- reaction Ti(N(CH3)2)3(Cp)* → Ti(N(CH3)2)2(Cp)* + N(CH3)2* on Si-terminated C54-TiSi2(111) precovered with 7.7 CH3 per nm², 1.82 nm² cell: rev-vdW-DF2 (remark: the barrier may be too high, as the path starts above the reactants' lowest state; the surface itself rearranges; the layer rearranges into a higher form than its reference, and a lower one may exist) titanium-nitrogen distance in the activated complex (bond being broken) 3.29 Å, abs(ν_imag) at the TS, rigid slab 63 1/cm, net Bader charge of the adsorbate at the transition state -0.43 e, ZPE difference between transition state and initial state 0.01 eV